Calculated properties

When orthorhombic BaSrGeO4 in #19 is calculated with r2SCAN, the enthalpy of formation is -2.74 eV/atom.

When Sc3GaO6 in Cmc21 is calculated with r2SCAN, the most intense Raman peak is 463 cm^-1, the integrated intensity of the strongest Raman line as a percentage of the total is 9, the scattering efficiency per unit path length and solid angle of the strongest Raman peak is 44 ×10⁻⁹ per cm per sr, the Raman scattering efficiency dS/dΩ summed over all modes is 470 ×10⁻⁹ per cm per sr and the directionally averaged high-frequency permittivity is 4.38.

We ran r2SCAN on orthorhombic Ba4MnGa2S6F4 in #64 and found that its first moment of the normalized barium partial phonon density of states is 98 cm^-1, its first moment of the normalized manganese partial phonon density of states is 123 cm^-1, its first moment of the normalized gallium partial phonon density of states is 186 cm^-1, its first moment of the normalized sulfur partial phonon density of states is 226 cm^-1 and its first moment of the normalized fluorine partial phonon density of states is 221 cm^-1.

When monoclinic Mn3SiS2F6 in #5 is calculated with r2SCAN+U and HSE06, the second-order elastic constant C44 is 38.8 GPa, the second-order elastic constant C55 is 25.1 GPa, the second-order elastic constant C66 is 27.1 GPa, the second-order elastic constant C15 is 6.3 GPa, the second-order elastic constant C25 is -3.8 GPa and the second-order elastic constant C35 is 7.2 GPa.

When hexagonal La3NiPt2In3 in #189 is calculated with r2SCAN, the ħω_p is 3.3 eV, the rms electron speed at E_F is 0.30 ×10⁶ m/s, the total DOS at the Fermi level (both spins) is 1.09 per eV per atom, the electron–phonon coupling constant λ is 0.84, the transport electron-phonon coupling constant is 0.86 and the phonon energy ħω where cumulative λ_tr(ω) reaches λ_tr/2 is 10 meV.

We ran r2SCAN on ZrTi2Ni9 in R-3m and found that its ħω_p is 2.0 eV, its rms electron speed at E_F is 0.27 ×10⁶ m/s, its ħω_ln is 23 meV, its α²F(ω)/ω-weighted RMS phonon energy is 27 meV, its electron-phonon coupling constant λ times mean square phonon energy is 61 meV² and its energy below which phonons contribute 50% of the EPC constant λ is 28 meV.

We ran r2SCAN on cubic Bi3Al5O12 in #230 (remark: without LO-TO splitting) and found that its highest-frequency Γ mode without LO–TO splitting is 820 cm^-1.

When tetragonal BaMg2Si2 in #139 is calculated with HSE06 with spin–orbit coupling, the intrinsic σ/τ along the a axis at 300 K is 88 ×10¹⁸ per Ω m s, the intrinsic σ/τ along the a axis at 600 K is 91 ×10¹⁸ per Ω m s, the intrinsic σ/τ along the a axis at 900 K is 95 ×10¹⁸ per Ω m s, the conductivity-to-relaxation-time ratio (undoped, c direction, 300 K) is 51 ×10¹⁸ per Ω m s, the conductivity-to-relaxation-time ratio (undoped, c direction, 600 K) is 54 ×10¹⁸ per Ω m s and the conductivity-to-relaxation-time ratio (undoped, c direction, 900 K) is 61 ×10¹⁸ per Ω m s.

We ran r2SCAN on orthorhombic BaMgF4 in #36 and found that its ε_s is 10.6. In experiments on BaMgF4 (Cmc21), the static permittivity is 10 (film).

When negative charge carriers (e⁻) in rhombohedral Ba6SnNb4O18 in #166 is calculated with r2SCAN with spin–orbit coupling, the peak τ-scaled power factor σS²/τ at 300 K is 22 ×10¹⁰ W/(m K² s), the peak τ-scaled power factor σS²/τ at 600 K is 36 ×10¹⁰ W/(m K² s) and the peak τ-scaled power factor σS²/τ at 900 K is 42 ×10¹⁰ W/(m K² s).

When Mg3ZnO4 in Cm is calculated with r2SCAN, the largest component of the Pockels tensor is 3.38 pm/V, the largest product of the cubed refractive index and the Pockels coefficient is 18.7 pm/V and the highest n³r normalized by the relative permittivity in the field direction is 2.60 pm/V.

When tetragonal La2Pd2O5 in #84 (temp. 300 K) is calculated with r2SCAN, the κ_L along a is 7.5 W/m·K, the lattice thermal conductivity along [010] is 7.5 W/m·K and the κ_L,c is 10 W/m·K.